Calculated properties

Q: What does r2SCAN+rVV10 give for a 4-atom In cluster on bare monoclinic HfO2(-111) (lowest form found, unreacted with the surface) (remark: this method missed its lab check)?
A: The binding energy per atom against isolated adatoms (positive if bound) is 0.46 eV, the energy to detach one atom as an isolated adatom is 0.61 eV, the binding energy per atom against free atoms (positive if bound) is 2.00 eV and the energy to split into adsorbed clusters of 2 and 2 atoms is 0.94 eV.

Task: estimate the HSE06 on r2SCAN geometries result for an O vacancy holding two H (charge +1; as two H on metals; the missing O was bonded to 4 Zn; nearest metals Zn at 1.8 Å, Zn at 2.1 Å, Zn at 2.5 Å, Zn at 2.8 Å and Ga at 3.4 Å) in amorphous In-Ga-Zn oxide (In:Ga:Zn = 1:3:6) (remark: not checked against measurements; a learned potential made the glass; the structure isn't a minimum in HSE06; this form is never the stable one in HSE06).
Answer: standard deviation of the whole ESR pattern from In, Ga and H hyperfine splittings 13.2 mT, standard deviation of the whole ESR pattern from In, Ga and H hyperfine splittings (without the nucleus that adds most) 8.6 mT and participation ratio of the spin (as a share of a cell of about 150 atoms) 0.042

Q: What does r2SCAN+rVV10 give for polar orthorhombic (Pca21) Hf0.5Zr0.5O2 with Ti on 9.38% of the cation sites (stress-free, one quasi-random Zr15Hf14Ti3O64 cell) (remark: not checked against measurements)?
A: The mean optical permittivity is 5.07.

Q: What does ωB97M-V//ωB97X-D3(BJ) give for the gas-phase dissociation SiCl3(NMe2)⁻ → SiCl3 + NMe2⁻ (remark: not checked against measurements)?
A: The dissociation energy at 0 K is 3.92 eV.

Q: What does r2SCAN+rVV10//rev-vdW-DF2 give for the surface reaction CH₃C(C)CHC(CH₃)CHO_ads → CH₃C(C)CHC(CH₃)CO_ads + H_ads on single-crystal Ru(0001) (remark: not checked against measurements)?
A: The reaction energy (each species adsorbed separately) is -0.74 eV.

Task: estimate the transition-state theory on rev-vdW-DF2//r2SCAN+rVV10 result for tris(acetylacetonato)ruthenium adsorbed on amorphous WO₃ with 4.1 OH/nm² (model of the native oxide on W) (1.46 nm² slab cell, gas phase at 10 Pa) (remark: not checked against measurements; one patch of a glass that a learned potential made).
Answer: log10 of the equilibrium fractional coverage by the intact molecule, ignoring reactions (250 °C) -4.0

Q: What does r2SCAN-D4//ωB97X-D3(BJ) give for gas-phase dissociative attachment (e + AlCl₂(NSi₂H₆) → NSi₂H₆ + AlCl₂⁻) (remark: not checked against measurements)?
A: The thermochemical threshold energy at 0 K is 2.39 eV.

Q: What does r²SCAN give for an O atom (bonded to 2 In and 2 Zn at 1.97 to 2.33 Å) in a-In–Ga–Zn–O with cation ratio In:Ga:Zn = 5:1:6 (defect-free quenched configuration #2) (remark: such values missed their lab check; a learned potential made the glass; the sign means little, as η is near 1)?
A: The quadrupole coupling C_Q of ¹⁷O is 2.17 MHz and the field-gradient asymmetry η is 0.91.